PBEsol run on Cd2 Pb1 S3 in P6_3mc finished: computed direct band gap = 1.601 eV
optB86b-vdW run on ordered Hf0.5Ti0.5SnC2 in P3m1 finished: computed direct band gap = 1.206 eV